Crystal  Symmetry  Functional  Hole mass (harmonic mean over directions) [m_e]
Cu₃ClI₂  Imm2  DFT (LDA)  0.441